[r2SCAN+rVV10] Cs3LiCe2Se6 (space group C2/m): m_h at 11° to [100] = 2.1 m_0, effective mass of holes in the b direction = 2.3 m_0, hole effective mass at 11° from the normal to the ab plane = 4.4 m_0
[r2SCAN+U+rVV10] Cr2XeF10 (space group P-1): m_h at 14° to [100] = 34 m_0